Simulation summary

Ta3O [C2/m] | r²SCAN | volume 14.6 Å³/atom
AgScSe$_{2}$(10$\bar{1}$0)/GaSe(0001) [P6$_{3}$/mmc] junction | r²SCAN+rVV10 | work of separation 0.241 J/m² | shortest distance across 3.73 Å | interface dipole 0.0440 eV
GeI2 on PtSe2 | r²SCAN+rVV10 | binding energy 12.0 meV/Å² | spacing 3.62 Å | interface dipole -0.110 eV
HfS$_{2}$/ZrSeS vdW heterojunction | r²SCAN+rVV10 with HSE06 band edges | electron barrier from the lower sheet into the upper -0.00558 eV
F-43m InSb(111)A on P-3m1 CaMg2Bi2(0001) | r²SCAN+rVV10 with HSE06 band edges | valence offset (film less substrate) -0.720 eV | conduction offset (film less substrate) -1.20 eV
Sc4Cu2O [I4/mmm] | r²SCAN (remark: the magnetic order is undecided) | magnetic moment 0.11 μB/atom
cubic CdSe(110)/AgGaSe$_{2}$(101) | r²SCAN+rVV10 with HSE06 band edges | valence offset (film less substrate) -0.140 eV | conduction offset (film less substrate) -0.139 eV
Mo5B6 [Cmmm] | r²SCAN | density 8.34 g/cm³ | energy above competing phases 46 meV/atom | cohesive energy 6.39 eV/atom | states at Fermi level 0.40 per eV per atom
SrMoO$_{4}$(001)/WO$_{3}$(001) junction | r²SCAN+rVV10 | work of separation 0.651 J/m² | shortest distance across 2.23 Å | interface dipole -0.528 eV
Li$_{3}$PO$_{4}$(100)/PtS(110) junction | r²SCAN+rVV10 | work of separation 0.788 J/m² | shortest distance across 2.42 Å | interface dipole -2.22 eV
monolayer InSe supported on Mg(0001) | r²SCAN+rVV10 with HSE06 band edges (remark: the sheet didn't stay whole; this method failed a lab check: a barrier's change between two contacts, against spectra) | electron barrier 0.351 eV | hole barrier 2.06 eV
Y$_{2}$SiO$_{5}$($\bar{1}$11) covered by Ru(0001) | r²SCAN+rVV10 with HSE06 band edges | electron barrier 2.94 eV
interface of In$_{x}$Al$_{1-x}$As (x = 0.625) with In$_{0.4375}$Ga$_{0.5625}$As$_{0.5}$Sb$_{0.5}$ on a (001) InP substrate | HSE06 with spin–orbit coupling | electron barrier from the first layer into the second -0.0370 eV | hole barrier from the first layer into the second -0.692 eV | calculated first layer's gap 1.15 eV | calculated second layer's gap 0.420 eV
Ba(110) on KBr(110) (rock salt structure) | r²SCAN+rVV10 | spacing 3.06 Å
LiF(100)/YOF(0001) junction | r²SCAN+rVV10 | work of separation 0.351 J/m² | shortest distance across 1.93 Å | interface dipole -0.507 eV
Ir(111)/SrMg$_{2}$N$_{2}$(0001) junction | r²SCAN+rVV10 (remark: this method failed a lab check: work of separation) | work of separation 1.81 J/m²
Ag$_{2}$BaGeS$_{4}$(100)/Ag$_{2}$BaSnS$_{4}$(010) junction | r²SCAN+rVV10 | work of separation 0.938 J/m² | shortest distance across 2.74 Å | interface dipole -0.0810 eV
MoB$_{2}$(10$\bar{1}$4) on a ZnSe(110) substrate | r²SCAN+rVV10 with HSE06 band edges (remark: this method failed a lab check: a barrier's change between two metals on one substrate) | electron barrier 0.689 eV | hole barrier 1.65 eV
NaI(110)/AlGaAs$_{2}$(112) [zincblende (110)] junction | r²SCAN+rVV10 | work of separation 0.307 J/m² | shortest distance across 2.79 Å | interface dipole -0.837 eV
I4/mmm SnF4(001) on P4/nmm CaHI(001) | r²SCAN+rVV10 with HSE06 band edges | valence offset (film less substrate) -5.61 eV | conduction offset (film less substrate) -3.98 eV
TlGa3O6 [Pna21], carriers: electrons | HSE06 with spin-orbit coupling where it matters, over all directions | electron effective mass 0.25 m_e
V$_{3}$Ge/Si(100) stack | r²SCAN with HSE06 band edges | electron barrier 0.455 eV | hole barrier 0.664 eV
V3N2 [R-3c], partner: GaN(10-10), face: (1 0 1) | r²SCAN+rVV10 with HSE06's edges | Schottky barrier for electrons against GaN(10−10) by r2SCAN+rVV10 with HSE06's edges 1.00 eV | Schottky barrier for holes against GaN(10−10) by r2SCAN+rVV10 with HSE06's edges 2.24 eV
rhombohedral Na$_{3}$CuTa$_{4}$O$_{12}$(10$\bar{1}$1) surface [R3, No. 146] | r²SCAN | surface energy 1.14 J/m2
TaBO$_{4}$(100)/cubic HfO$_{2}$(111) | r²SCAN+rVV10 with HSE06 band edges | valence offset (film less substrate) 0.0810 eV | conduction offset (film less substrate) -0.0580 eV
F-43m CdTe(100) on Fm-3m BaS(100) | r²SCAN+rVV10 | work of separation 0.607 J/m² | shortest distance across 2.59 Å | interface dipole 1.56 eV
B2 YRh(221) surface | r²SCAN | work function 3.11 eV
interface of NaTa$_{x}$Sb$_{1-x}$O$_{3}$ (x = 0.25) with PbTi$_{x}$Ge$_{1-x}$O$_{3}$ (x = 0.5) on a (001) NdGaO$_{3}$ substrate | a dielectric-dependent hybrid with spin–orbit coupling | hole barrier from the first layer into the second -1.84 eV | calculated first layer's gap 4.58 eV | calculated second layer's gap 3.32 eV
Fm-3m VH2(111) on P63mc AlN(0001)A, fit 3 | r²SCAN+rVV10 | shortest distance across 1.74 Å | interface dipole 1.98 eV
PtIn$_{2}$(111)/CaI$_{2}$(0001) junction | r²SCAN+rVV10 (remark: this method failed a lab check: work of separation) | work of separation 0.207 J/m²
NaF(100)/MgTe(10$\bar{1}$0) junction | r²SCAN+rVV10 | work of separation 0.397 J/m² | shortest distance across 1.96 Å | interface dipole -2.93 eV
TaN(10$\bar{1}$0) [P$\bar{6}$2m] on a ZnSiN$_{2}$(120) substrate, coincidence cell 2 | r²SCAN+rVV10 with HSE06 band edges (remark: this method failed a lab check: a barrier's change between two metals on one substrate) | electron barrier 1.45 eV | hole barrier 3.43 eV